{"compound": "TiNbGe2Si2", "space_group": "#5", "system": "under biaxial strain of +1.6% in the (100) plane, other dimensions fixed", "method": "r2SCAN", "computed band gap [eV]": 0.00}
{"compound": "ScZnAlC2", "space_group": "#115", "system": "pressurized to 1.5 GPa", "method": "PET-OMat-S (machine-learned potential)", "volume [Å³/atom]": 13.4}
{"compound": "CaGa4", "space_group": "#139", "method": "PBE", "volume [Å³/atom]": 21.0}
{"compound": "TaNb3Co12", "space_group": "#25", "method": "SevenNet-0 (machine-learned potential)", "energy of formation [eV/atom]": -0.19}
{"compound": "NbMoTe4", "space_group": "P-6m2", "method": "rVV10", "volume [Å³/atom]": 27.2}
{"compound": "Li2VSe2", "space_group": "#42", "method": "PET-OMat-S (machine-learned potential)", "energy of formation [eV/atom]": -0.79}
{"compound": "BiSb3Se2Te4", "space_group": "#160", "system": "under biaxial strain of -4.5% in the (0001) plane, other dimensions fixed", "method": "LDA", "computed band gap [eV]": 0.00}
{"compound": "AuScF4", "space_group": "#65", "method": "r2SCAN+D3(BJ)", "mean electron mass [m_e]": 0.74}